crystal, case, method, remark, vacuum-level change caused by the adsorbate [eV], adsorbate spin magnetic moment from Hirshfeld partitioning (absolute value) [μ_B]
"CH3 adsorbed on Si(100)-(2×1), with one OH and one H on each dimer, and every OH on the same side of the row", "coverage 0.85 per nm², intact", r²SCAN+rVV10, "a self-trapped state could be lower; the gap nearly closes, so it's sensitive to the cell and method; at best metastable, as a reacted form is lower in r2SCAN+rVV10; a bond of the surface opens", -0.39, 0.01